Calculated properties

ZrHfSe2Te2 (P2/m) (+1.5% uniaxial strain along [100]) was studied in rev-vdW-DF2, where its volume equals 28.8 Å³ per atom.
Within rigid-ion Morse (force field), monoclinic Ca1 Ge2 O7 Ti1 (C2) (biaxially strained by +1% in the (001) plane) is found to have a volume of 12.8 Å³ per atom.
Pb3CdSSe3 (P4mm) (-1% biaxial strain in the (001) plane) was studied in WC, where its volume equals 26.3 Å³ per atom.
Within r²SCAN, tetragonal CuAuSn intermetallic (I4/mmm) (+1.2% strain applied along the [100] axis) is found to have a volume of 18.2 Å³ per atom.